Computed values

r²SCAN+U run on Sc2CrF8 [C2/m] finished: EFG tensor eigenvalue V_zz for Sc = -3.06 ×10²¹ V/m², η_Q(Sc) = 0.47, abs(C_Q) for Sc = 16.3 MHz, position of the highest-frequency peak in the scandium NQR spectrum = 3.41 MHz, EFG tensor eigenvalue V_zz for Cr = 6.20 ×10²¹ V/m², η_Q(Cr) = 0.31
r²SCAN+rVV10 run on C15H9NO6 [P21/m] finished: EFG tensor eigenvalue V_zz for N = -2.29 ×10²¹ V/m², η_Q(N) = 0.55, abs(C_Q) for N = 1.13 MHz, position of the highest-frequency peak in the nitrogen NQR spectrum = 1.01 MHz
r²SCAN run on monoclinic La6RhIr2 [C2/c] finished: EFG tensor eigenvalue V_zz for Rh = 2.66 ×10²¹ V/m², η_Q(Rh) = 0.28
r²SCAN run on rhombohedral LaPdCuGa [R3m] finished: EFG tensor eigenvalue V_zz for La = -9.91 ×10²¹ V/m², η_Q(La) = 0.00, abs(C_Q) for La = 49.3 MHz, position of the highest-frequency peak in the lanthanum NQR spectrum = 10.6 MHz, EFG tensor eigenvalue V_zz for Pd = 12.2 ×10²¹ V/m², η_Q(Pd) = 0.00
r²SCAN run on tetragonal hafnium tetrafluoride finished: EFG tensor eigenvalue V_zz for Hf = -9.79 ×10²¹ V/m², η_Q(Hf) = 0.83, abs(C_Q) for Hf = 798 MHz, position of the highest-frequency peak in the hafnium NQR spectrum = 158 MHz
r²SCAN run on Sc2IrAgC [P4/mmm] finished: EFG tensor eigenvalue V_zz for Sc = -6.97 ×10²¹ V/m², η_Q(Sc) = 0.48, abs(C_Q) for Sc = 37.1 MHz, position of the highest-frequency peak in the scandium NQR spectrum = 7.76 MHz, EFG tensor eigenvalue V_zz for Ag = -2.33 ×10²¹ V/m², η_Q(Ag) = 0.00
r²SCAN+rVV10 run on CsCuNpTe3 [Cmcm] finished: EFG tensor eigenvalue V_zz for Cs = 4.03 ×10²¹ V/m², η_Q(Cs) = 0.72, abs(C_Q) for Cs = 0.334 MHz, position of the highest-frequency peak in the cesium NQR spectrum = 0.068 MHz, EFG tensor eigenvalue V_zz for Cu = -0.37 ×10²¹ V/m², η_Q(Cu) = 0.11
r²SCAN run on Mg2VCo5B2 [P4/mbm] finished: EFG tensor eigenvalue V_zz for Mg = -0.35 ×10²¹ V/m², η_Q(Mg) = 0.28, abs(C_Q) for Mg = 1.70 MHz, position of the highest-frequency peak in the magnesium NQR spectrum = 0.503 MHz, EFG tensor eigenvalue V_zz for V = -2.96 ×10²¹ V/m², η_Q(V) = 0.06